[HSE06] a Ga vacancy near the interface of SiO2 on GaN(1-100), 0.6 Å into the GaN from interface 2, at a site bonded to 3 N + 1 O (remark: one site in one model; a metastable level; a nearby site is lower; a lower state of another sort isn't counted; not converged with the cell's size; this method missed its lab check): vertical trap level above E_V of GaN, charge state -2 → -3 = 3.49 eV, reorganisation energy released in charge state -3 after vertical charge transition from -2 = 0.78 eV, vertical trap level above E_V of GaN, charge state -3 → -2 = 2.04 eV, reorganisation energy released in charge state -2 after vertical charge transition from -3 = 0.67 eV, ΔQ = (Σ m_i ΔR_i²)^½ between charge states -2 and -3 = 2.2 amu^½ Å